Simulation summary

MoInO4 [Cmmm] by r2SCAN+U (remark: the magnetic order is undecided) -> highest magnetic moment on any atom 0.56 μB, volume magnetization μ_0M 0.16 T, energy gain of the FM state over the most stable alternative spin configuration 0.0 meV per magnetic atom
InScSe2 [R-3m], temperature: 300, bands: hse06, carriers: electrons, doping: 19 by strained cells' levels (r2SCAN, without spin-orbit coupling) -> electron deformation potential 1.6 eV
Co24Fe5 [I-43m] by r2SCAN meta-GGA -> incompressibility 209 GPa
β-BiFeO3 [Pnma], gap: HSE06, wavelength: 496, thickness: 200 by r2SCAN+U with independent particles and HSE06's gap, where absorption reaches 1 per μm (remark: by direct transitions alone, 0.21 eV above the indirect gap) -> threshold energy hν for an absorption coefficient of 1 per micron 3.14 eV
YB2C2 [I4/mcm] by r2SCAN meta-GGA -> volume 10.2 Å³ per atom
InPdHfLi [F-43m] by r2SCAN meta-GGA -> formation enthalpy -0.58 eV per atom
ordered Mg0.5Hg0.5Se [I-42d] by r2SCAN meta-GGA -> density 5.71 g/cc, formation energy with respect to competing phases 17 meV atom⁻¹, E_coh per atom 2.66 eV per atom
zinc-blende gallium antimonide [F-43m] by r2SCAN+rVV10 -> volume 28.5 Å³ per atom
TaHfGeAs3 [Pmm2] by DFT (PBEsol) -> volume 17.6 Å³ per atom
CaLaAgSeS2 [Imm2] by r2SCAN meta-GGA -> theoretical electronic band gap 1.82 eV
Y4Ir7Ge6 [Im-3m] by Meep, on r2SCAN -> dense L/S contrast of the mask 95.1 %, mask ΔBF between two pitches 6.2 nm
BiYCl6 [R3], gap: HSE06, wavelength: 193, period: 100, width: 30, height: 150 by PBEsol with the gap of HSE06, with independent particles -> refractive index n of the film at 193 nm 2.23, film extinction coefficient at 193 nm 1.17
Ag2Ti2VO10P [Pna21] by r2SCAN+rVV10 -> incompressibility 64 GPa
AlGaY [P63/mmc], (10-13) slab by r2SCAN meta-GGA (remark: perhaps lowered by a distortion) -> γ_surf 1.30 J m-2
TaCuLi2Se4 [P-42m], (201) slab by r2SCAN meta-GGA -> γ_surf 0.34 J m-2
MoV5Si2 [P-4m2] by r2SCAN meta-GGA -> incompressibility 218 GPa